Calculated properties

[r2SCAN] La3Pd2Pt7 (R-3m): real part of the dielectric function at 633 nm = -3.2, optical dielectric constant (imaginary part, 633 nm) = 25
[r2SCAN] Al4Pd4Sr3 (Immm): real part of the dielectric function at 633 nm = -6.7, optical dielectric constant (imaginary part, 633 nm) = 13
[r2SCAN] Ca2Cu2Zn (C2/c): real part of the dielectric function at 633 nm = -13, optical dielectric constant (imaginary part, 633 nm) = 10
[r2SCAN] Cu3NbPd12 (P4/mmm): real part of the dielectric function at 633 nm = -13, optical dielectric constant (imaginary part, 633 nm) = 22
[r2SCAN] CrMnNbTi (F-43m): real part of the dielectric function at 633 nm = 15, optical dielectric constant (imaginary part, 633 nm) = 28
[r²SCAN+rVV10] As2Au3Ba3 (Cmcm): real part of the dielectric function at 633 nm = 8.7, optical dielectric constant (imaginary part, 633 nm) = 13
[r2SCAN] Mn3RuTi4 (Pmmm): real part of the dielectric function at 633 nm = 5.0, optical dielectric constant (imaginary part, 633 nm) = 20
[r2SCAN] Al5Ir6Zr (Cmmm): real part of the dielectric function at 633 nm = 4.5, optical dielectric constant (imaginary part, 633 nm) = 13